DFT results

ScNi2In [Fm-3m] by TPSS → D(E) averaged from about 0.2 eV below to about 0.2 eV above E_F 0.609 states/eV per atom, Fermi-surface average of v_F 4.940 10⁵ m/s
Cd1 Hg1 S1 Te1 [R3m] by r2SCAN meta-GGA → average volume per atom 30.5 A^3/atom
intermetallic TiNiIrSn [I-4m2], at the lattice parameters of TiIrRhSn by SevenNet-0 (machine-learned potential) (remark: without LO-TO splitting) → highest-frequency Γ mode without LO–TO splitting 176 cm⁻¹
Pt2AgSn [Fm-3m] by SCAN → D(E) averaged from about 0.2 eV below to about 0.2 eV above E_F 0.367 states/eV per atom, Fermi-surface average of v_F 10.26 10⁵ m/s
Ge1 O6 Sc2 Zn1 [R3], +1.8% [11-20]/[1-100] shear strain by GGA-PBEsol (remark: without LO-TO splitting) → highest-frequency Γ mode without LO–TO splitting 650 cm⁻¹
Hg4 S1 Se2 Te1 [Amm2] by GGA-PBEsol → minimum optical phonon frequency ω_min at the Γ point (imaginary modes negative) 11.95 cm⁻¹
As2 Ga3 N1 [P3m1] by DFT-LDA → minimum optical phonon frequency ω_min at the Γ point (imaginary modes negative) 52.70 cm⁻¹
ordered GaTe0.125Se0.875 [P3m1], ε = +1.5% along [11-20], all other strain components zero by B3LYP+SOC → calculated minimum direct energy gap 1.359 eV